Simulation summary

crystal, space group, functional, remark, result
La2Ga3Ge, Pmm2, r2SCAN, -, bare Drude plasma energy 3.53 eV; minimum unscreened plasma energy over polarizations 3.09 eV; lowest plasmon excitation energy 13.20 eV; quasi-static Q_LSPR (−ε1/ε2) at 633 nm 0.23; solar-weighted absorptance of an optically thick sample 48 %; luminous transmittance T_lum for a 10 nm thin film 32 %
KSc3Te5, C2/m, r2SCAN+rVV10, -, 3p-projected electron count per K site in the occupied bands 6.0; centre of gravity of the occupied K 3p states with respect to the top of the valence band -14.61 eV; 3d-projected electron count per Sc site in the occupied bands 1.7; 5s-projected electron count per Te site in the occupied bands 1.8; centre of gravity of the occupied Te 5s states with respect to the top of the valence band -10.76 eV; 5p-projected electron count per Te site in the occupied bands 4.7
Pd6CoFe, #123, r2SCAN, -, shear modulus of elasticity 63.4 GPa; elastic modulus 170 GPa; Poisson ratio 0.34; ρ_calc 10.9 g/cm^3; bulk modulus −V(∂P/∂V) 182 GPa; universal anisotropy index A^U 1.0
C40H26K2O8, #15, r2SCAN+rVV10, -, electron DOS effective mass 11 m_0; conduction band effective density of states Nc at 300 K 8.8e+20 cm^-3; splitting between the lowest and second-lowest conduction bands 0.00 eV; hole effective mass 26 m_0; hole DOS mass mdh 15 m_0; Nv at 300 K 1.4e+21 cm^-3
Ir2TiZrLa2, #72, r2SCAN, -, average Bader charge of La 1.18 e; average Bader charge of Zr 1.38 e; average Bader charge of Ti 1.34 e; average Bader charge of Ir -2.54 e
ordered Cd0.2Zn0.8Se, #156, r2SCAN, -, incompressibility 61 GPa
Fr2ThF6, Immm, HSE06, -, "computed smallest direct band-gap energy Eg,dir 8.16 eV; computed electronic band gap Eg with SOC included 7.62 eV; computed direct band gap with SOC 7.94 eV"
FeInCrF6, C2, r2SCAN+U, -, net magnetic moment μ 0.78 μ_B/atom
Ca2La3N4, C2/m, r2SCAN, -, C11 155 GPa; C12 48.6 GPa; C13 40.8 GPa; C22 172 GPa; C23 46.1 GPa; C33 142 GPa
MnCdNaCl5, #15, r2SCAN+U+rVV10 shifted to the HSE06 gap, -, long-wavelength limit of the optical refractive index n∞ 1.73; high-frequency dielectric constant 3.00; refractive index at 589 nm 1.76; long-wavelength refractive-index anisotropy 0.013; birefringence at a wavelength of 589 nm 0.015; Abbe number Vd 36
ZnCd2Hg2Se5, #119, r2SCAN+rVV10, -, 5d-projected electron count per Hg site in the occupied bands 10; centre of gravity of the occupied Hg 5d states with respect to the top of the valence band -6.52 eV; 4d-projected electron count per Cd site in the occupied bands 10; centre of gravity of the occupied Cd 4d states with respect to the top of the valence band -8.18 eV; 3d-projected electron count per Zn site in the occupied bands 10; centre of gravity of the occupied Zn 3d states with respect to the top of the valence band -6.64 eV
Al4PtIrCa2, #38, r2SCAN, "metallic, and in good metals electrons carry most of the heat", "K/G 1.49; longitudinal sound velocity 4.53 km/s; S-wave velocity VS 2.70 km/s; Debye-averaged speed of sound 2.99 km/s; Debye temperature θD 327 K; κL,min 0.75 W/m-K"
AcLaNa2Te4, #10, r2SCAN+rVV10, -, "hole effective mass along a* 0.52 m_0; hole effective mass along the c axis 1.9 m_0; m*h,b 1.9 m_0"
InZn2Ba6, #71, r2SCAN, -, ρ_calc 4.41 g/cm^3
RbClO3, #160, r2SCAN, -, Bader volume averaged over Rb sites 26.1 Å3; Bader volume averaged over Cl sites 11.1 Å3; Bader volume averaged over O sites 16.4 Å3
Cu2Sb, #12, r2SCAN+rVV10, -, DOS(EF) (with SOC) 0.31 per eV per atom